Calculated properties

orthorhombic KBaNbO$_4$ (space group Pnma) / DFT-r2SCAN / net magnetic moment μ: 0.00 μB per atom
tetragonal BaInSn$_3$ (space group I4mm) / DFT-r2SCAN / net magnetic moment μ: 0.00 μB per atom
orthorhombic TaRhGe (space group Pnma) / DFT-PBE / net magnetic moment μ: 0.00 μB per atom
trigonal LiBiOTe (space group P3m1) / vdW-DF3-opt2 / net magnetic moment μ: 0.00 μB per atom
trigonal YAlSi$_2$ (space group P-3m1) / DFT-PBEsol / net magnetic moment μ: 0.00 μB per atom
orthorhombic silicon dichloride (space group Cmcm) / r²SCAN+rVV10 / net magnetic moment μ: 0.00 μB per atom
ThSbN (space group I4/mmm) / DFT-r2SCAN / net magnetic moment μ: 0.00 μB per atom
triclinic Li$_5$Nb$_5$W$_3$O$_{24}$ (space group P1) / DFT-r2SCAN / net magnetic moment μ: 0.00 μB per atom
orthorhombic Cs$_2$AuSb (space group Cmcm) / r²SCAN+rVV10 / net magnetic moment μ: 0.00 μB per atom
hexagonal Hf$_2$InN (space group P6$_3$/mmc) / DFT-r2SCAN / net magnetic moment μ: 0.00 μB per atom
orthorhombic HIO (space group Pnma) / r²SCAN+D4 / net magnetic moment μ: 0.00 μB per atom
rhombohedral BeZr$_3$N$_4$ (space group R3m) / DFT-r2SCAN / net magnetic moment μ: 0.00 μB per atom